First-principles data

Task: estimate the rVV10 result for triclinic As2SO [P-1].
Answer: mean distance from O to its 2 nearest neighbours 1.876 Å

Q: What does HSE06 give for monoclinic KAgZn3O4 [Cm]?
A: The mean distance from O to its 2 nearest neighbours is 1.967 Å.

Q: What does r²SCAN give for SrTa2S4O2 [C2]?
A: The mean distance from O to its 2 nearest neighbours is 1.975 Å and the mean distance from S to its 2 nearest neighbours is 2.448 Å.

Q: What does PBEsol give for AgZnVS2O2 [C2]?
A: The mean distance from O to its 2 nearest neighbours is 1.827 Å and the mean distance from S to its 2 nearest neighbours is 2.235 Å.

Task: estimate the HSE06 result for Ag2Al2S3O [Pc].
Answer: mean distance from O to its 2 nearest neighbours 1.730 Å and mean distance from S to its 2 nearest neighbours 2.271 Å

Q: What does HSE06 give for BaBi2S2O4 [C2]?
A: The mean distance from O to its 2 nearest neighbours is 2.123 Å and the mean distance from S to its 2 nearest neighbours is 2.552 Å.

Q: What does r²SCAN give for monoclinic SrTa2SO5 [Cm]?
A: The mean distance from O to its 2 nearest neighbours is 1.983 Å and the mean distance from S to its 2 nearest neighbours is 2.474 Å.